Computed values

monoclinic ZrO2, complex of a vacancy on the O sublattice and a Sc-on-Zr substitution, charge state +1, at the O site coordinated by 3 Zr at 2.05–2.16 Å
functional: r2SCAN
QTAIM charge of a single O atom 4.2 Å away from the defect centre: -1.36 e
QTAIM charge of a single Zr atom 4.4 Å away from the defect centre: 2.66 e
QTAIM charge of a single O atom 4.6 Å away from the defect centre: -1.34 e
QTAIM charge of a single O atom 5.2 Å away from the defect centre: -1.34 e
QTAIM charge of a single Zr atom 5.3 Å away from the defect centre: 2.66 e

amorphous Zr2Al2O7, reaction Zr-O + H2 → Zr-H + H-O of one molecule with one Zr-O bond, lowest found in a search over such bonds
functional: r²SCAN+rVV10
remark: barely checked against measurements; a learned potential made the glass; probably about 0.2 eV too low, to judge by coupled cluster on molecules; the search is unsure in glasses with a metal
E(TS) − E(free molecule) − E(empty glass): 1.02 eV

a single Al adatom on Rh(110)
functional: transition-state theory on r²SCAN+rVV10 with PBEsol's prefactor
remark: this method missed its lab check on barriers; the slab's magnetism may be an artefact; the prefactor is assumed, and may be tenfold off
exchange rate per path with a surface atom at 25 °C: 9400 s⁻¹
exchange rate per path with a surface atom at 100 °C: 480000 s⁻¹
exchange rate per path with a surface atom at 250 °C: 4.3e+07 s⁻¹
exchange rate per path with a surface atom at 400 °C: 5.2e+08 s⁻¹

intralayer Re interstitial in free-standing monolayer 2H-WSe2
functional: HSE06
remark: the same atoms are lower as another defect; not checked against measurements
binding energy of the free neutral atom to the sheet (positive if bound): 0.85 eV

Ru(0001) (clean), band of the C-C stretch of CH bonded to two C and Ru (mixed with the skeletal bend at Ru bonded to two C and 9 Ru; the 4th highest in wavenumber of 5 such; one mode per cell) at the reacting site after the step RuCp2 → Ru(C5H5)* + C5H5*, cell area 1.0 nm²
functional: rev-vdW-DF2
remark: not checked against measurements; the product may have lower forms
infrared band strength per cell for out-of-plane polarisation: 1.2 km/mol

amorphous Ga-Zn oxide (Ga:Zn = 1:5), O atom (bonded to 4 Zn; 2.28 Å from the defect) at an O vacancy (charge 0; the missing O was bonded to 1 Ga and 3 Zn; nearest metals Ga at 1.4 Å, Zn at 1.7 Å, Zn at 2.0 Å, Zn at 2.3 Å and Zn at 3.4 Å)
functional: LAK on r²SCAN geometries
remark: such values missed their lab check; a learned potential made the glass
NQCC C_Q for ¹⁷O: 2.61 MHz

aqueous oxidation of the Ge-Si bond of Ge(OH)-Si at a corner of a ten-atom cage cut from silicon and capped with H, as on a (111) face, with Si elsewhere (a cluster model of SiGe) by HO2⁻, 3 extra explicit H2O, [etchant] = 1 M, multistep oxidation pathway
functional: LC-ωPBE-D3(BJ)/SMD//B3LYP-D4
remark: this method missed its lab check
G(reactant complex) − G(separated reactants) at 25 °C: 6.4 kJ mol⁻¹
free energy of the Si–O bond-forming transition state TS1 relative to the isolated reactants at 25 °C: 32.3 kJ mol⁻¹
free energy of the intermediate before bond cleavage with respect to the isolated reactants at 25 °C: 9.0 kJ mol⁻¹
Gibbs energy of the second transition state relative to the separated reactants (Ge-O forms, Ge-Si breaks and O-O breaks, 25 °C): 62.1 kJ/mol
relative Gibbs energy of the post-reaction complex (25 °C, separated reactants as zero): -408.2 kJ mol⁻¹

amorphous oxide with a metal composition of In:Ga:Zn = 3:1:1, In atom (bonded to 5 O at 2.06 to 2.32 Å), pristine, quenched model 8
functional: r²SCAN with semicore states
remark: such values missed their lab check, which had only other elements; a learned potential made the glass; the sign means little, as η is near 1
C_Q(¹¹⁵In): -117 MHz

surface reaction MoO2I2_ads → MoO2I_ads + I_ads on Mo(110) with 5.3 × 10¹⁴ cm⁻² of preadsorbed I, surface cell area 1.12 nm²
functional: harmonic transition-state theory on r²SCAN+rVV10//rev-vdW-DF2
remark: the same calculation in rev-vdW-DF2 missed its lab check on clean surfaces' barriers; the layer rearranges into a higher form than its reference, and a lower one may exist; no saddle, and the path may rise further; may be too fast, as any rise to the separated fragments isn't counted
log10 k_fwd (s⁻¹) at 200 °C: 5.7
log10 k_fwd (s⁻¹) at 300 °C: 6.9
log10 k_fwd (s⁻¹) at 400 °C: 7.7
common logarithm of the reaction probability per surface collision from the gas phase at 300 °C, layer blocking not included: 0.0

short-circuited RuAl(110)/Hf0.5Zr0.5O2(001)/RuAl(110) capacitor with a ferroelectric Pca2_1 film, 10-cation-layer film, cation-ordered, RuAl electrodes (CsCl structure) strained to the film's lattice, monodomain, sharp interfaces, polarization referenced to the cubic fluorite phase
functional: r²SCAN+rVV10
remark: this method missed its lab check; includes any change in the interface's bonding
change in electron barrier height on polarisation reversal (pointing away from the electrode minus towards it): -0.04 eV
effective interfacial screening length: -0.003 angstrom

α-cristobalite SiO2(101) with 4.9 F per nm², ligand transfer F* + Htfac → tfac* + HF (tfac = trifluoroacetylacetonate), which hands tfac to a top Si atom (originally bonded to 3 O and 1 F), 1.63 nm² cell
functional: rev-vdW-DF2//r²SCAN+rVV10
remark: not checked against measurements
adsorption energy before reaction (negative if bound): -0.45 eV
E(adsorbed products) − E(separated reactants): 0.84 eV
reaction energy with the surface in its lowest-energy configuration found, separated reactants to separated products: 0.67 eV

isolated W(ads) on biaxially strained Au(111) (ε = −1.5%, compressive)
functional: RPBE
remark: not checked against measurements; the adatom is metastable, as it's lower once it enters or rearranges the surface
hopping diffusion barrier E_hop along the lowest-barrier direction: 0.039 eV
E_exch, barrier for swapping with a top-layer atom: 0.048 eV